Simulation summary

When HfCl<sub>4</sub> adsorbate on a bare diamond(100) slab, symmetric (2×1) dimer reconstruction (not dissociated, surface concentration 0.99E14 cm-2) is calculated with r2SCAN+rVV10 (remark: a lower magnetic state wasn't used), the shortest bond from adsorbate Hf to surface C is 2.33 angstrom, the shortest bond from adsorbate Cl to surface C is 1.84 angstrom and the largest Δr(Hf–Cl) upon adsorption is 0.397 angstrom.